Calculated properties

r2SCAN predicts that Ni2BiAs in Pbcm has a Bader volume averaged over Ni sites of 12.4 Å³, a Bader volume averaged over Bi sites of 23.7 Å³ and a Bader volume averaged over As sites of 18.1 Å³.
r2SCAN gives NbV2W3Mo6 in Cmmm a Bader volume averaged over Nb sites of 15.5 Å³, a Bader volume averaged over V sites of 11.8 Å³, a Bader volume averaged over W sites of 16.3 Å³ and a Bader volume averaged over Mo sites of 16.3 Å³.
r2SCAN predicts that orthorhombic Cs<sub>2</sub>BiWO<sub>4</sub>(PO<sub>4</sub>) in Ibca, No. 73 has a Bader volume averaged over Cs sites of 35.6 Å³, a Bader volume averaged over Bi sites of 16.7 Å³, a Bader volume averaged over W sites of 12.3 Å³, a Bader volume averaged over P sites of 2.9 Å³ and a Bader volume averaged over O sites of 17.3 Å³.
r2SCAN gives hexagonal Zr<sub>6</sub>TiAs<sub>2</sub> in P-62m, No. 189 a Bader volume averaged over Zr sites of 18.5 Å³, a Bader volume averaged over Ti sites of 20.8 Å³ and a Bader volume averaged over As sites of 26.3 Å³.
r2SCAN gives orthorhombic La<sub>2</sub>Sc<sub>2</sub>O<sub>5</sub> in Imma, No. 74 a Bader volume averaged over La sites of 20.4 Å³, a Bader volume averaged over Sc sites of 11.4 Å³ and a Bader volume averaged over O sites of 13.5 Å³.
r2SCAN predicts that V7Au in I4/mmm has a Bader volume averaged over V sites of 12.4 Å³ and a Bader volume averaged over Au sites of 22.2 Å³.
r2SCAN predicts that trigonal Sr<sub>6</sub>CuAg in P-31c, No. 163 has a Bader volume averaged over Sr sites of 38.6 Å³, a Bader volume averaged over Cu sites of 67.8 Å³ and a Bader volume averaged over Ag sites of 68.3 Å³.
r2SCAN predicts that monoclinic TaPd<sub>2</sub>Pt<sub>4</sub> in C2/m, No. 12 has a Bader volume averaged over Ta sites of 12.0 Å³, a Bader volume averaged over Pd sites of 14.5 Å³ and a Bader volume averaged over Pt sites of 16.6 Å³.